Formula; Space group; Functional; Result
SrMgAgSn₂ intermetallic; I4̄m2, no. 119; SevenNet-l3i5 (machine-learned potential); volume per atom 27.2 Å³/atom
1T-TiSe2; P-3m1; HSE06+D3(BJ); N(E) within ~0.4 eV of EF 0.184 states/eV per atom